DFT results

DFT (r2SCAN) gives La3HgO2 in Immm a G-modulus of 32 GPa and a Young's modulus of 84 GPa.
DFT (r2SCAN) predicts that Zr6AlTe2 in P-62m has a G-modulus of 49 GPa and a Young's modulus of 129 GPa.
r²SCAN+rVV10 predicts that ZrTa2C2 in R-3m has a G-modulus of 169 GPa and a Young's modulus of 415 GPa.
DFT (PBEsol) predicts that copper germanide in P63/mmc has a G-modulus of 50 GPa and a Young's modulus of 135 GPa.
DFT (r2SCAN) gives Nb2RuB2 in P4/mnc a G-modulus of 161 GPa and a Young's modulus of 406 GPa.
DFT (r2SCAN) gives Ti3NbO in Pm-3m a G-modulus of 70 GPa and a Young's modulus of 186 GPa.
DFT (r2SCAN) gives La2Au12Ga7 in P-3 a G-modulus of 20 GPa and a Young's modulus of 57 GPa.
r²SCAN+rVV10 predicts that SbTe2Se6 in C2/m has a G-modulus of 14 GPa and a Young's modulus of 37 GPa.
DFT (r2SCAN) gives calcium iridate in Pnma a G-modulus of 72 GPa and a Young's modulus of 191 GPa.
DFT (r2SCAN) predicts that NaCu9Si3 in C2/m has a G-modulus of 54 GPa and a Young's modulus of 143 GPa.
r²SCAN+rVV10 gives Sr4GeAs4 in P-43n a G-modulus of 30 GPa and a Young's modulus of 74 GPa.
DFT (r2SCAN) gives Ti3CAs in Cmcm a G-modulus of 112 GPa and a Young's modulus of 277 GPa.
DFT (r2SCAN) gives Ba2Hf3O8 in C2/m a G-modulus of 42 GPa and a Young's modulus of 113 GPa.
DFT (r2SCAN) gives MgPd2Si in Cmcm a G-modulus of 50 GPa and a Young's modulus of 133 GPa.
DFT (r2SCAN) gives Rh3Pd in P4/mmm a G-modulus of 121 GPa and a Young's modulus of 314 GPa.
DFT (r2SCAN) predicts that Ag16Cu8OsO4(PO4)7 in P1 has a G-modulus of 20 GPa and a Young's modulus of 55 GPa.